Calculated properties

## one Kr atom on free-standing monolayer h-BN with a 16-atom hole (four rings, fused as in pyrene) whose 10 rim atoms each carry one H, the relaxed defect's two sides differ, and one is called the upper
rev-vdW-DF2 on r²SCAN+rVV10 geometries results
remark: r2SCAN+rVV10 missed its lab check on the few such cases measured
adsorption energy (in its physisorption well on the way in from above, negative if bound): -0.128 eV

## one HF molecule on free-standing monolayer hexagonal BN with a 13-atom nanopore (the three rings meeting at one B) whose 9 rim atoms each bear a single H
HSE06-D3(BJ) on r²SCAN+rVV10 geometries results
remark: r2SCAN+rVV10 missed its lab check on the few such cases measured
E(physisorbed system) − E(clean surface) − E(free adsorbate): -0.270 eV

## one Ne atom on free-standing monolayer h-BN with a triangular 16-atom hole (ten B and six N) whose 12 rim atoms are replaced by O, the relaxed defect's two sides differ, and one is called the upper
rev-vdW-DF2 on r²SCAN+rVV10 geometries results
remark: r2SCAN+rVV10 missed its lab check on the few such cases measured
adsorption energy in the physisorption well on the upper side, negative if bound: -0.034 eV

## N(ads) on the (Al,Ru)-terminated (110) face of RuAl, 1.3 N atoms/nm², most stable site
BEEF-vdW on rescaled rev-vdW-DF2 geometries results
remark: the same calculation in rev-vdW-DF2 missed its lab check on pure metals
N chemisorption energy (gas ref. NH3 − 3/2 H2, exothermic negative): 0.13 eV

## O adsorbed on Rh(100), 1.7 O atoms/nm², most stable site
rev-vdW-DF2 results
remark: this method missed its lab check on pure metals
O adsorption energy E_ads referenced to gas-phase H2O minus H2 (negative values are exothermic): 0.19 eV

## bare InN(000-1)-2×2 surface with In adatoms, reaction InCH3(g) → InCH3* (adsorption of a growth species), 1.30 nm² cell
RPBE//r²SCAN+rVV10 results
remark: not checked against measurements; a bond of the slab itself opens
reaction energy for adsorption (negative if exothermic): -2.53 eV

## one Kr atom on free-standing graphene with a 16-atom hole (four rings, fused as in pyrene) whose 10 rim atoms are replaced by O
r²SCAN+rVV10 results
remark: r2SCAN+rVV10 missed its lab check on the few such cases measured
E(physisorbed system) − E(clean surface) − E(free adsorbate): -0.111 eV

## atomic S on the Mo/Si-terminated tetragonal MoSi2(110) surface, 1.9 S atoms/nm², most stable site
rev-vdW-DF2 results
remark: this method missed its lab check on pure metals
S adsorption energy E_ads referenced to gas-phase H2S minus H2 (negative values are exothermic): -2.10 eV

## oxygen atom adsorbed on the Sc termination of ScSi(010), axes c < a < b, 1.7 O atoms/nm², most stable site
rev-vdW-DF2 results
remark: this method missed its lab check on pure metals
O adsorption energy E_ads referenced to gas-phase H2O minus H2 (negative values are exothermic): -1.49 eV

## H-covered (000-1) surface of GaN, reaction InCH3(g) → InCH3* (adsorption of a growth species), H on three top atoms in four, 1.05 nm² cell
RPBE//r²SCAN+rVV10 results
remark: not checked against measurements
reaction energy for adsorption (negative if exothermic): -0.38 eV

## N(ads) on the (Co,Si)-terminated (100) face of CoSi, 1.3 N atoms/nm², most stable site
RPBE on rescaled rev-vdW-DF2 geometries results
remark: the same calculation in rev-vdW-DF2 missed its lab check on pure metals; the clean slab may be magnetic
N chemisorption energy (gas ref. NH3 − 3/2 H2, exothermic negative): 1.16 eV

## clean GaAs(110) surface, reaction InCH3(g) → InCH3* (adsorption of a growth species), 1.35 nm² cell
rev-vdW-DF2//r²SCAN+rVV10 results
remark: not checked against measurements
reaction energy for adsorption (negative if exothermic): -1.62 eV